Simulation summary

reactant complex of the gas-phase reaction CoCp(CO)2 + Si(OH)(NH2)3 → Co(OSi(NH2)3)(CO)2 + CpH, singlet; second reactant: a molecular model of a silanol on nitride; surface modeled: silicon nitride | ωB97M-V//ωB97X-D3(BJ) (remark: not checked against measurements) | enthalpy at 298 K relative to the separated reactants -26.0 kJ/mol
the gas-phase dissociative ionization e⁻ + Hf(NMe2)(OH)3 → Hf(OH)3⁺ + NMe2 + 2 e⁻ | PBE0-D3(BJ)//ωB97X-D3(BJ) (remark: not checked against measurements) | thermochemical threshold energy at 0 K 10.23 eV
Ni in place of one Al atom 4.0 Å below the Al-terminated Al3Ti(110) surface, Ni relaxes off the site | rev-vdW-DF2 | height of Ni above the clean surface's top atoms -3.97 Å | displacement of Ni from the lattice site 0.84 Å | distance from Ni to the nearest Al 2.39 Å | distance from Ni to the nearest Ti 2.73 Å | Bader charge of Ni -2.23 e | largest displacement of a host atom 0.10 Å
splitting of the silicon–hydrogen bond of SiH(GeH3)F–H (a cluster mimicking SiGe) by solvent water, associative pathway in pure water, 3 extra explicit H2O | ωB97M-V/C-PCM//B3LYP-D4 (remark: this method missed its lab check; the change with temperature is unreliable) | log10 of the Eyring rate per bond in s⁻¹ (80 °C, in pure water) -0.4 | log10 of the Eyring rate per bond in s⁻¹ (160 °C, in pure water) 0.6
heavily doped InGaZnO4 (R3m) in which 3.1×10²¹ magnesium atoms per cm³ replace 25% of the zinc atoms, crystal with Ga and Zn in separate layers, periodic array of neutral dopants, at the undoped r2SCAN lattice, site symmetry 3m | r2SCAN meta-GGA (remark: not checked against measurements) | mean nearest-neighbor distance of Mg 1.986 Å | shortest nearest-neighbor distance of Mg 1.981 Å | longest nearest-neighbor distance of Mg 2.001 Å | displacement of Mg from the lattice site 0.06 Å | mean nearest-neighbor distance of the replaced atom in the undoped host 1.987 Å
3R-stacked bilayer WS2 (AbA BcB), ε_biaxial = +4%, registry given bottom first, anions in caps | r²SCAN+rVV10 (remark: not checked against measurements) | electron transfer from the lower layer to the upper 2.10 ×10¹² cm⁻²
GaN, substitutional Ge impurity at the N site, total magnetization (μB): 3 for q = +2, 2 for q = +1, metastable minimum for q = +1 | r2SCAN meta-GGA (remark: this method missed its lab check) | transition level above valence band (+2/+1) 0.33 eV | transition level below conduction band (+2/+1) 2.03 eV
HfO2 in Pca21, Na on Hf's site | DD-RSH-CAM (remark: a further charge may be stable) | highest stable charge 1 e | lowest stable charge -3 e
surface reaction Ti(CH3)Br3(ads) + H(ads) → TiBr3(ads) + CH4(ads) on γ-TiAl(110), Al-terminated | harmonic transition-state theory on r²SCAN+rVV10//rev-vdW-DF2 (remark: the same calculation in rev-vdW-DF2 missed its lab check on barriers; a much lower path may exist; the slab's lower magnetic state isn't used) | log10 of the forward rate constant in s⁻¹ (200 °C, per site at unit coverages) -3.1 | log10 of the forward rate constant in s⁻¹ (300 °C, per site at unit coverages) -0.2 | log10 of the forward rate constant in s⁻¹ (400 °C, per site at unit coverages) 1.8
gas-phase dissociative electron attachment e⁻ + Ru(C2Me2)(CO)3 → Ru(CO)3⁻ + MeC≡CMe, C2Me2: 2-butyne | PBE0-D3(BJ)//ωB97X-D3(BJ) (remark: not checked against measurements) | thermochemical threshold energy at 0 K 0.19 eV
third transition state in the aqueous oxidation of the Si-Ge bond of Si(SiH3)2(OH)-GeH3 (a cluster model of SiGe) by H2O2, 3 further explicit waters, etchant at 1 mol/L, multistep oxidation; at this point: Ge-O forms, Si-Ge breaks, O-O breaks and 2 H transfers | ωB97M-V/SMD//B3LYP-D4 | Si-Ge Wiberg bond order (bond to the leaving group) 0.67 | intrinsic atomic orbital charge on the central Si 0.72 e | intrinsic atomic orbital charge on the leaving Ge 0.10 e
a-Si3N4 slab terminated by NH2 (4.3 nm⁻²) and NH (4.3 nm⁻²), reaction [C2H3O2]* + Ru(dmbd)(CO)3 → [C2H3O2]Ru(dmbd)(CO)2* + CO (Ru(dmbd)(CO)3 = tricarbonyl(2,3-dimethylbutadiene)ruthenium) at a full inhibitor layer of acetic acid (bound by AcOH + NH2* → C2H3O2* + NH3; 4.3 per nm²), less one molecule per cell,, A = 1.16 nm² per cell | r²SCAN+rVV10 (remark: not checked against measurements; an unconfirmed saddle; its edge-sharing tetrahedra may be unusually reactive; one patch of a glass that a learned potential made; the slab has a lower form) | transition-state energy (relative to the separated reactants) 1.01 eV | activation barrier (from the adsorbed state) 1.79 eV